Computed values

Formula, Symmetry, Method, N(E) within ~0.4 eV of E_F [states/eV per atom], Electron spin polarization in an energy window around E_F [%], Largest on-site spin moment [μB]
Cr2AgS4, I41/amd, DFT (r2SCAN), 0.382, 61.39, 2.845